First-principles data

Calculations on triclinic La<sub>8</sub>O<sub>4</sub>Se<sub>3</sub>S<sub>5</sub> (P1, No. 1) with PBEsol yield a mixing enthalpy with respect to P21/c La<sub>2</sub>OSe<sub>2</sub> and P21/c La<sub>2</sub>OS<sub>2</sub> of 9.646 meV per atom.